| Compound | Symmetry | Theory | Remark | Energy relative to the ordered I4mm structure [meV/atom] |
|---|---|---|---|---|
| BiSr₄Sb | Cmcm, no. 63 | r2SCAN0 | doubtful: it includes the strain energy of another functional's geometry | 0.701 |